DFT results

Formula, Case, Functional, Mean density of states in a window of roughly ±0.2 eV centred on E_F [states/eV per atom], Spin polarisation of the electronic states near the Fermi level [%], Maximum local spin moment [μB]
AlB2-type CrB₂ (112̄0), 7.4-Å-thick slab, GGA-PBE, 0.585, -10.18, 0.611